Calculated properties

Calculations on Pd8AuBi2 (Imm2) with DFT (r2SCAN) yield a plasma frequency of 3.64 eV, a rms Fermi velocity of 3.98 ×10⁵ m/s, a resistivity times mean free path of 16.9 ×10⁻¹⁶ Ω m², a lowest plasma frequency of 3.35 eV, a highest plasma frequency of 3.82 eV and a resistivity times mean free path along best axis of 15.4 ×10⁻¹⁶ Ω m².
With DFT (r2SCAN), we obtain for Ga3IrSc4 (Pmm2, #25) a plasma frequency of 3.22 eV, a rms Fermi velocity of 3.45 ×10⁵ m/s, a resistivity times mean free path of 18.7 ×10⁻¹⁶ Ω m², a lowest plasma frequency of 1.48 eV, a highest plasma frequency of 4.71 eV and a resistivity times mean free path along best axis of 9.99 ×10⁻¹⁶ Ω m².
Calculations on FeRh3Ga2 (P-3m1) with DFT (r2SCAN) yield a plasma frequency of 3.96 eV, a rms Fermi velocity of 3.78 ×10⁵ m/s, a resistivity times mean free path of 16.9 ×10⁻¹⁶ Ω m², a lowest plasma frequency of 3.70 eV, a highest plasma frequency of 4.08 eV and a resistivity times mean free path along best axis of 13.5 ×10⁻¹⁶ Ω m².
With DFT (r2SCAN), we obtain for Eu2SiN3 (Cmce) a plasma frequency of 1.00 eV, a rms Fermi velocity of 0.79 ×10⁵ m/s, a resistivity times mean free path of 42.4 ×10⁻¹⁶ Ω m², a lowest plasma frequency of 0.70 eV, a highest plasma frequency of 1.40 eV and a resistivity times mean free path along best axis of 23.2 ×10⁻¹⁶ Ω m².